Calculated properties

formula, theory, remark, result, measured
interface between ZrGe and Si (110), r2SCAN with HSE06 band edges, -, Schottky barrier to the conduction band 0.45 eV; Schottky barrier to the valence band 0.67 eV, -
interface between ErAu2 and InGaP2 (001), r2SCAN with HSE06 band edges, this method failed its lab check; 4f levels left out, Schottky barrier to the conduction band 0.40 eV; Schottky barrier to the valence band 1.33 eV, -
ScRe2 on AlGaN2(000-1), r2SCAN with HSE06 band edges, this method failed its lab check, Schottky barrier to the conduction band 0.36 eV; Schottky barrier to the valence band 3.82 eV, -
"interface between NiSi2 and Si (100), with Al segregation", r2SCAN with HSE06 band edges, this method failed its lab check, Schottky barrier to the conduction band 0.39 eV; Schottky barrier to the valence band 0.73 eV, -
Fddd TiSi2(111) on F-43m InSb(110), r2SCAN+rVV10 with HSE06 band edges, this method failed a lab check: a barrier's change between two metals on one substrate, Schottky barrier to the conduction band -0.25 eV; Schottky barrier to the valence band 0.34 eV, -
Cmcm LaRh(010) on Fm-3m NaH(100), r2SCAN+rVV10 with HSE06 band edges, this method failed a lab check: a barrier's change between two metals on one substrate, Schottky barrier to the conduction band 1.65 eV; Schottky barrier to the valence band 3.25 eV, -
Ag (111) on matlockite-structured LaOCl (001), r2SCAN+rVV10 with HSE06 band edges, -, Schottky barrier to the conduction band 1.63 eV, -
CuAl (11-2) on top of WS2 (0001), r2SCAN+rVV10 with HSE06 band edges, this method failed a lab check: a barrier's change between two metals on one substrate, Schottky barrier to the conduction band 0.48 eV; Schottky barrier to the valence band 1.03 eV, -
TaAs (103) on top of Sb2AsS2 (20-1), r2SCAN+rVV10 with HSE06 band edges, this method failed a lab check: a barrier's change between two metals on one substrate, Schottky barrier to the conduction band 0.52 eV; Schottky barrier to the valence band 0.09 eV, -
VH2 (111) on top of BaF2 (111), r2SCAN+rVV10 with HSE06 band edges, this method failed a lab check: a barrier's change between two metals on one substrate, Schottky barrier to the conduction band 2.92 eV; Schottky barrier to the valence band 5.91 eV, -
amorphous Hf0.9La0.1O1.67N0.19 on GaN, r2SCAN with hybrid band edges, a learned potential made the glass; this method failed a lab check: barrier for electrons, electron tunneling barrier 1.559 eV, -
interface between TiPt3 and 6H-SiC (0001), r2SCAN with HSE06 band edges, this method failed its lab check, Schottky barrier to the conduction band 1.73 eV; Schottky barrier to the valence band 1.18 eV, -
interface between MgEr and Si (111), r2SCAN with HSE06 band edges, this method failed its lab check; 4f levels left out, Schottky barrier to the conduction band 0.24 eV; Schottky barrier to the valence band 0.87 eV, -
ZrTe3 (001) on top of KO (110), r2SCAN+rVV10 with HSE06 band edges, this method failed a lab check: a barrier's change between two metals on one substrate, Schottky barrier to the conduction band 3.20 eV; Schottky barrier to the valence band 1.04 eV, -
interface between Nb3Ir and 3C-SiC (100), r2SCAN with HSE06 band edges, this method failed its lab check, Schottky barrier to the conduction band 0.72 eV; Schottky barrier to the valence band 1.50 eV, -
interface between Ta and N-terminated diamond (100), r2SCAN with HSE06 band edges, this method failed its lab check, Schottky barrier to the conduction band 3.62 eV; Schottky barrier to the valence band 1.68 eV, -
monolayer SnSe2 contacted by WSi2 (110), r2SCAN+rVV10 with HSE06 band edges, "the sheet didn't stay whole; this method failed a lab check: a barrier's change between two contacts, against spectra", Schottky barrier to the conduction band -0.152 eV; Schottky barrier to the valence band 1.587 eV, -
VPd2 on AlGaN2(000-1), r2SCAN with HSE06 band edges, this method failed its lab check, Schottky barrier to the conduction band 2.35 eV; Schottky barrier to the valence band 1.83 eV, -
amorphous Al0.7Sc0.3O1.5 on 4H-SiC, r2SCAN with hybrid band edges, a learned potential made the glass; this method failed a lab check: barrier for electrons, electron tunneling barrier 1.155 eV, -
interface between Co2Si and AlN (000-1), r2SCAN with HSE06 band edges, this method failed its lab check, Schottky barrier to the conduction band 3.25 eV; Schottky barrier to the valence band 2.36 eV, -
Ti3Pd5 on diamond(110), r2SCAN with HSE06 band edges, this method failed its lab check, Schottky barrier to the conduction band 4.29 eV; Schottky barrier to the valence band 1.00 eV, -
interface between TaRh3 and InP (110), r2SCAN with HSE06 band edges, this method failed its lab check, Schottky barrier to the conduction band 0.50 eV; Schottky barrier to the valence band 0.83 eV, -
V3Si on Ga2AsSb(001), r2SCAN with HSE06 band edges, this method failed a lab check: a barrier's change between two contacts on one III–V crystal; this method failed a lab check: a barrier's change between two nitrides or other such compounds on Si or Ge, Schottky barrier to the conduction band 0.23 eV; Schottky barrier to the valence band 0.18 eV, -
AlTi4N3 (0001) on top of trigonal La2O3 (0001), r2SCAN+rVV10 with HSE06 band edges, this method failed a lab check: a barrier's change between two metals on one substrate, Schottky barrier to the conduction band 0.86 eV; Schottky barrier to the valence band 4.41 eV, -
interface between TiS and ZnO (10-10), r2SCAN with HSE06 band edges, this method failed its lab check, Schottky barrier to the conduction band -0.22 eV; Schottky barrier to the valence band 2.72 eV, -
Ag(111) on GaN(11−20) (wurtzite structure), r2SCAN+rVV10 with HSE06 band edges, -, Schottky barrier to the conduction band 1.27 eV, "Ag on GaN: Schottky barrier for electrons 0.82 eV ((0001) face, laterally homogeneous, extrapolated to n=1, I/V)"
film of Zn0.7Zr0.3O1.3 on Si, r2SCAN with hybrid band edges, a learned potential made the glass; this method failed its lab check, electron tunneling barrier 0.128 eV; hole tunneling barrier 2.956 eV, -
interface between PdCoO2 and AlN (000-1), r2SCAN with HSE06 band edges, this method failed its lab check, Schottky barrier to the conduction band 5.30 eV; Schottky barrier to the valence band 0.31 eV, -
interface between Ni2In3 and InAlAs2 (110), r2SCAN with HSE06 band edges, this method failed its lab check, Schottky barrier to the conduction band 0.77 eV; Schottky barrier to the valence band 0.59 eV, -
Pd (111) on M′-fergusonite-structured YTaO4 (010), r2SCAN+rVV10 with HSE06 band edges, -, Schottky barrier to the conduction band 1.82 eV, -
monolayer Sb2Te3 contacted by Cu (100), r2SCAN+rVV10 with HSE06 band edges, "this method failed a lab check: a barrier's change between two contacts, against spectra", Schottky barrier to the conduction band -0.278 eV; Schottky barrier to the valence band 1.012 eV, -
interface between Hf5Sn3 and GaN (000-1), r2SCAN with HSE06 band edges, this method failed its lab check, Schottky barrier to the conduction band 1.26 eV; Schottky barrier to the valence band 1.89 eV, -